According to ωB97M-V without VV10//ωB97X-D3(BJ), gaseous Nb(SiH3)Cl4 (name: tetrachloro(silyl)niobium) has an electric dipole moment of 0.46 D.